Simulation summary

- orthorhombic TiNiCu<sub>4</sub>Al<sub>2</sub> (Pmmm, no. 47), neutral Ni-on-Al antisite defect (next to 2 Al, 8 Cu and 2 Ti), 32-atom cell, from the pure elements: DFT-LDA (remark: doubtful: it includes the strain energy of another functional's geometry) E<sub>form</sub> 0.24 eV
- rhombohedral Ag<sub>2</sub>MnSnBr<sub>6</sub> (R-3, no. 148): PET-OMat-S (machine-learned potential) mean atomic volume 29.4 Å3/atom
- tetragonal MgMo<sub>2</sub>Si<sub>2</sub> (P4/mbm, no. 127), Ta-on-Mo substitution, 1 in 12: r2SCAN meta-GGA cell parameter a 6.623 Å, cell length c 3.328 Å, mean dopant–neighbour distance over the 6 closest atoms 2.584 Å, relative variation of the volume per atom 0.657 %
- In2Te (C2/m), (001) surface, 12.6 Å film: DFT (PBEsol) (remark: doubtful) vacuum work function 4.29 eV
- monoclinic Nb<sub>4</sub>W<sub>2</sub>C<sub>5</sub> (C2, no. 5): MVS density of states within about 0.4 eV of the Fermi energy 0.373 states/eV per atom
- trigonal CsK<sub>2</sub>At<sub>3</sub> (P-3m1, no. 164): MS-PBEl (remark: doubtful: it includes the strain energy of another functional's geometry) heat of formation -1.60 eV/atom
- rhombohedral Pt<sub>2</sub>NiGe<sub>4</sub> (R-3m, no. 166), neutral Pt vacancy defect, 28-atom cell: r2SCAN meta-GGA average outward breathing displacement of the defect's nearest neighbours -0.109 Å, maximum atomic displacement in the host lattice 0.245 Å
- orthorhombic Co<sub>6</sub>Hf<sub>2</sub>ZrSi<sub>6</sub> (Fmmm, no. 69), Bi-on-Si substitution (site 2 of 2), 1 in 18: HSE12s density of states within about 0.4 eV of the Fermi energy 0.285 states/eV per atom